Compound; Space group; System; Method; Result
Zr3N2; R-3m; at 4.5 GPa; GGA-PBEsol; mean atomic volume 13.9 Å^3/atom
ordered Cd0.4Zn0.6S0.2Se0.8; R3m; -; r²SCAN; electron effective mass m* 0.12 m₀
ordered Bi2Se0.5Te2.5; C2/m; -; r²SCAN; mean atomic volume 36.2 Å^3/atom
CoIrGe2; Pmn2_1; +1% uniaxial strain along [010]; PET-MAD-S 1.6 (machine-learned potential); mean atomic volume 14.5 Å^3/atom